In3AlN4 (Pc), -1% biaxial strain in the (001) plane; GFN1-xTB (tight binding); energy difference ΔE with respect to the unstrained lattice 1.589 meV per atom; mean in-plane stress (negative in compression) -1.395 GPa
ordered Cd₀.₈Hg₀.₂Se₀.₄Te₀.₆ (#44), biaxially strained by +0.5% in the (100) plane; Stillinger-Weber (force field); energy difference ΔE with respect to the unstrained lattice 0.397 meV per atom; mean in-plane stress (negative in compression) 0.411 GPa
ordered Ga₀.₅Al₀.₅N (#156), shear strain of +3% between the [0001] and [1-100] directions; PBE; energy difference ΔE with respect to the unstrained lattice 3.077 meV per atom; shear stress 2.927 GPa
ordered CdSe₀.₅S₀.₅ (#31), biaxially strained by +0.5% in the (001) plane; Stillinger-Weber (force field); energy difference ΔE with respect to the unstrained lattice 0.427 meV per atom; mean in-plane stress (negative in compression) 0.519 GPa
high quartz (silicon dioxide), biaxially strained by +1.5% in the (10-10) plane; Tersoff (force field); energy difference ΔE with respect to the unstrained lattice 3.021 meV per atom; mean in-plane stress (negative in compression) 2.264 GPa
AlB₃N₄ (#215), ε_[111] = +1.5%, uniaxial; GFN1-xTB (tight binding); energy difference ΔE with respect to the unstrained lattice 2.523 meV per atom; axial stress under uniaxial loading (tensile positive) 7.422 GPa
SiCO4 (P21), +1.6% biaxial strain in the (010) plane; r2SCAN; energy difference ΔE with respect to the unstrained lattice 2.389 meV per atom; mean in-plane stress (negative in compression) 2.795 GPa
SbInSe₂Te, two-dimensional structure, biaxially strained in plane by +0.5%; PET-OMAD-S (machine-learned potential); energy difference ΔE with respect to the unstrained lattice 0.372 meV per atom; mean in-plane stress (σxx + σyy)/2 (negative in compression) 0.408 N/m